Computed values

orthorhombic GaIn₂P₃ (gallium indium phosphide) in Imm2, no. 44 by PBEsol => lowest optical phonon frequency at Γ (imaginary shown as negative) 67.18 cm⁻¹, direction-averaged lattice contribution to the thermal conductivity at 300 K 39.72 W/(m·K), directionally averaged lattice thermal conductivity at 300 K without isotope scattering 40.50 W/(m·K)
rhombohedral CaHgCl₂ (calcium mercury chloride) in R3̄m, no. 166, applied [0001]–[112̄0] shear of +2.25% by r2SCAN (remark: without LO-TO splitting) => highest-frequency Γ mode without LO–TO splitting 267 cm⁻¹
trigonal Ta₂ZrCN₂ in P3m1, no. 156 by RPA@r2SCAN => ΔE_f -1.1 eV atom⁻¹
trigonal BaCa₂P₂ (barium calcium phosphide) in P3̄m1, no. 164, +3% [112̄0] uniaxial strain by PBEsol => average volume per atom 30 Å^3/atom
tetragonal ZrTa₂W₃ intermetallic in P4/mmm, no. 123 by HSE03 => DOS within ~0.2 eV of E_F 0.885 states/eV per atom
trigonal BeCd₂Se₃ (beryllium cadmium selenide) in P3m1, no. 156 by PET-OMat-S+D3(BJ) (machine-learned potential) => bulk elastic modulus 55 GPa
orthorhombic CsBrF₂ in Pnnm, no. 58, (010) plane strained biaxially by +0.5% by HSE06 => calculated minimum direct energy gap 5.277 eV
monoclinic Nb₄VCrC₂N₄ in Cm, no. 8, (100) plane strained biaxially by +3% by optB88-vdW => calculated electronic band gap 0.0 eV